Computed values

We ran mTASK on Mg5TeSe4 [Immm] (+2% biaxial strain in the (100) plane, other dimensions held) and found that its conduction-band effective mass is 0.35 m₀.